Calculated properties

Crystal; Symmetry; Theory; Result
InMg2Pd2Sc5; P4/mbm; r2SCAN; "ε_2 at 0.5 eV excluding the intraband (Drude) term 79; ε_2 at 0.75 eV excluding the intraband (Drude) term 43; ε_2 at 1 eV excluding the intraband (Drude) term 33; ε_2 at 1.25 eV excluding the intraband (Drude) term 19; ε_2 at 1.5 eV excluding the intraband (Drude) term 17; ε_2 at 2 eV excluding the intraband (Drude) term 15"
Ag4BiSb3Sr2; P-4m2; r²SCAN+rVV10; electronic density of states at the Fermi level N(E_F) 0.25 per eV per atom
InPd5Sc3; P63/mcm; r2SCAN; volume per atom 17 Å³ per atom
CsNa(BH4)2; R-3m; r2SCAN; "number of 5p electrons per cesium atom in filled states 6.0; VBM-referenced center of mass of the occupied Cs 5p partial DOS -5.77 eV; number of 2p electrons per boron atom in filled states 2.8; VBM-referenced center of mass of the occupied B 2p partial DOS -0.71 eV; number of 1s electrons per hydrogen atom in filled states 1.0; VBM-referenced center of mass of the occupied H 1s partial DOS -1.88 eV"
AcBeZrN3; P21/m; r2SCAN; VB1–VB2 splitting 0.00 eV
Ba4LiO12U3; Im-3m; r²SCAN+U; calculated density 7.32 g/cm3
Ca2PdBi2; C2/m; r²SCAN+rVV10; enthalpy of formation -0.8 eV per atom
CsBePaS4; P21/m; r²SCAN+rVV10; "zz component of the Cs electric-field-gradient tensor in its principal axis system 6.78 ×10²¹ V/m²; EFG asymmetry parameter η at the Cs site 0.83; modulus of the cesium nuclear quadrupole coupling e²Qq/h 0.562 MHz; highest nuclear quadrupole resonance frequency of cesium 0.112 MHz; zz component of the Be electric-field-gradient tensor in its principal axis system -0.125 ×10²¹ V/m²; EFG asymmetry parameter η at the Be site 0.87"
GaGeS3; C2/m; r²SCAN + spin-orbit coupling; "energy separation of the spin-split valence bands 0.00 meV; linear spin-splitting coefficient for holes 0.00 eV Å; CB spin splitting 0.00 meV; coefficient α of the linear-in-k spin splitting in the conduction band 0.00 eV Å"
Br2EuH2O2Sr; Cm; r2SCAN; local magnetic moment on Eu 6.73 μ_B
CdI2-type S2Si; -; GW (G0W0@r²SCAN); "theoretical smallest direct band-gap energy E_g,dir 3.32 eV; quasiparticle weight at the valence band maximum 0.78; quasiparticle weight at the conduction band minimum 0.80"
As2LaO8Sc; P-3m1; r²SCAN shifted to the HSE06 gap; "long-wavelength refractive index 1.78; clamped-ion dielectric permittivity ε(∞) 3.16; real refractive index (589 nm) 1.80; birefringence Δn at long wavelengths 0.035; birefringence Δn at 589 nm 0.035; V_d 46"